otherwise Cl-covered Si(001)-2×1, reaction PCl3(g) → PCl2* + Cl* (dissociative adsorption) at the two atoms of one dimer (bare Si and bare Si), 2.36 nm² cell by transition-state theory on HSE06-D3(BJ)//r²SCAN+rVV10 (remark: r2SCAN+rVV10 missed its lab check on barriers) -> log10 of the rate of crossing the barrier in s⁻¹ (from the gas at 1 Torr, per free site, 1000 °C) 4.4, log10 of the rate constant of crossing the barrier in s⁻¹ (from the adsorbed state, 400 °C) 11.4, log10 of the rate constant of crossing the barrier in s⁻¹ (from the adsorbed state, 600 °C) 11.9, log10 of the rate constant of crossing the barrier in s⁻¹ (from the adsorbed state, 800 °C) 12.1, log10 of the rate constant of crossing the barrier in s⁻¹ (from the adsorbed state, 1000 °C) 12.3
α-cristobalite SiO2(101) surface with 4.9 single silanols/nm², etch step (*O)SiF3 + H2S(g) → *OH + SiF3(SH)(g) (H2S breaking the last Si-O back bond; once the site has reacted with 2 HF), simulation cell of 1.63 nm² by transition-state theory on HSE06-D3(BJ)//r²SCAN+rVV10 with a ωB97M-V cluster correction (remark: r2SCAN+rVV10 missed its lab check on barriers) -> log10 of the rate of crossing the barrier in s⁻¹ (from the gas at 1 Torr, per free site, 25 °C) -25.2, log10 of the rate of crossing the barrier in s⁻¹ (from the gas at 1 Torr, per free site, 250 °C) -13.8, log10 of the rate of crossing the barrier in s⁻¹ (from the gas at 1 Torr, per free site, 600 °C) -7.6, log10 of the rate constant of crossing the barrier in s⁻¹ (from the adsorbed state, 25 °C) -22.5, log10 of the rate constant of crossing the barrier in s⁻¹ (from the adsorbed state, 250 °C) -8.1, log10 of the rate constant of crossing the barrier in s⁻¹ (from the adsorbed state, 600 °C) -0.4